According to DFT (LDA), a sheet of TiSn3S7Se (Cm) (1 layer) has a calculated band gap Eg of 0.4 eV.

According to WC, GaAlSb2(010) (Cm) (8.4 Å thin film) has a calculated band gap Eg of 0.0 eV.

At the HSE03 level, ilmenite-type NaNbO3(10-11) (17.9 Å thin film) shows a calculated band gap Eg of 5.1 eV. As measured, bulk NaNbO3 (Pbcm) has a band gap of 3.4 eV (approximate typical value).

At the DFT (LDA) level, ScInN2 (R-3m) shows a calculated band gap Eg of 0.9 eV.

According to HSE06@PBE, Li2AlGaC2 (P-4m2) has a calculated band gap Eg of 1.6 eV.

At the DFT (LDA) level, Sn2GeSi(11-20) (R3m) (8.6 Å thick hydrogen-passivated film) shows a calculated band gap Eg of 1.0 eV.

According to HSE03, InAl3N4 (P3m1) has a calculated band gap Eg of 2.4 eV.

According to DFT-PBE, AlInN2 (P-4m2) has a calculated band gap Eg of 1.2 eV. When Al0.5In0.5N (alloy, wurtzite, P63mc) is measured, the optical gap is 2.56 eV (film, sputtered on sapphire, degenerate n-type 10^20-10^21 cm-3, Burstein-Moss shifted).